Crystal, System, Functional, Remark, Segregation energy from a substitutional site in bulk W (negative if bound) (most stable site) [eV]
Si at the [-111] Σ13 (431) symmetric tilt grain boundary in bcc W, one segregated atom for every 1.02 nm² of boundary, DFT-r2SCAN, this method missed its lab check, -1.21